SnInCu₆ (Pmm2, #25) by r²SCAN -> DOS within ~0.2 eV of EF 0.332 states/eV per atom
Sc3SnN (Pm-3m) by PBE -> DOS within ~0.2 eV of EF 0.613 states/eV per atom, G_VRH 75.93 GPa, Hill-averaged Young's modulus 184.3 GPa, elastic constant C11 206.7 GPa, elastic constant C12 57.74 GPa, elastic constant C44 76.93 GPa
In2CO (P4/mmm), -1% biaxial strain in the (001) plane by PBE (remark: doubtful) -> DOS within ~0.2 eV of EF 0.157 states/eV per atom
NbC (P6̄m2, #187) by PBE+rVV10L -> DOS within ~0.2 eV of EF 0.843 states/eV per atom, mean Fermi velocity ⟨vF⟩ 3.600 10⁵ m/s
In₃Au (C2/m, #12) by PBE -> DOS within ~0.2 eV of EF 0.407 states/eV per atom, mean Fermi velocity ⟨vF⟩ 9.628 10⁵ m/s
NiCoGeSi (Pmm2, #25), uniaxial strain ε = +1.6% along [001] by PBE (remark: doubtful: it relaxed to a cell whose proportions differ from the given one's by over 8%) -> DOS within ~0.2 eV of EF 0.574 states/eV per atom, mean Fermi velocity ⟨vF⟩ 2.926 10⁵ m/s, E_strain 2.547 meV per atom, axial stress under uniaxial loading (tensile positive) 4.059 GPa
Sn₂CGe (R3m, #160), +2.25% (0001) biaxial strain by PBE -> DOS within ~0.2 eV of EF 0.164 states/eV per atom, mean Fermi velocity ⟨vF⟩ 4.152 10⁵ m/s
CaCu5-type Cu₅Gd by PBEsol -> DOS within ~0.2 eV of EF 0.605 states/eV per atom, near-EF spin polarization 3.66 %, highest spin magnetic moment among all atomic sites 6.825 Bohr magnetons
NbBiPb₂O₆ (P4/mmm, #123) by PBE -> DOS within ~0.2 eV of EF 0.193 states/eV per atom
VWS₄, atomically thin sheet, +1.5% in-plane biaxial strain by PBE -> DOS within ~0.2 eV of EF 0.481 states/eV per atom, E_strain 5.750 meV per atom, mean in-plane 2D stress (positive = tensile) 2.168 N/m
beta′-ZnAu, -2.4% (001) biaxial strain by PBEsol+SOC -> DOS within ~0.2 eV of EF 0.234 states/eV per atom, mean Fermi velocity ⟨vF⟩ 14.82 10⁵ m/s
InAuNI (R3m, #160), in the unit cell of AuGaNI by rev-vdW-DF2 -> DOS within ~0.2 eV of EF 0.618 states/eV per atom, mean Fermi velocity ⟨vF⟩ 5.123 10⁵ m/s
Ti (Fm3̄m, #225) by PBEsol -> DOS within ~0.2 eV of EF 1.656 states/eV per atom, mean Fermi velocity ⟨vF⟩ 3.553 10⁵ m/s
SnGeTe₂ (Pmn2₁, #31), -2.25% (010) biaxial strain by rVV10 (remark: doubtful) -> DOS within ~0.2 eV of EF 0.064 states/eV per atom
Co₆NbTi (P4/mmm, #123) by PBEsol -> DOS within ~0.2 eV of EF 1.103 states/eV per atom
Sn₂Au₃Ni₃ (Pm, #6) by PBE -> DOS within ~0.2 eV of EF 0.485 states/eV per atom
Au (Fm-3m) by AM05 -> DOS within ~0.2 eV of EF 0.276 states/eV per atom, mean Fermi velocity ⟨vF⟩ 13.81 10⁵ m/s, elastic constant C11 178.2 GPa, elastic constant C12 157.0 GPa [measured: C11 = 192.3 GPa (fcc, 300 K), C12 = 163 GPa (fcc, 298 K)]
PdPtCl₈ (Imm2, #44) by PW91 -> DOS within ~0.2 eV of EF 0.540 states/eV per atom
AgGaSe2 (P3m1), on the lattice of AgInSe2 by PBEsol -> DOS within ~0.2 eV of EF 0.267 states/eV per atom
In₂B₂AsSb₃ (Imm2, #44), P = 0.5 GPa by PBEsol -> DOS within ~0.2 eV of EF 0.414 states/eV per atom
1T-NbTe2 (P-3m1), -3% biaxial strain in the (0001) plane by SCAN -> DOS within ~0.2 eV of EF 0.659 states/eV per atom, mean Fermi velocity ⟨vF⟩ 4.846 10⁵ m/s
Sn₂Ag₅Nb (Pmm2, #25) by r²SCAN -> DOS within ~0.2 eV of EF 0.501 states/eV per atom
Sn₂AuCu₂Ag (I4mm, #107) by LAK -> DOS within ~0.2 eV of EF 0.342 states/eV per atom
Nb4V2C3 (C2/m) by r²SCAN -> DOS within ~0.2 eV of EF 0.426 states/eV per atom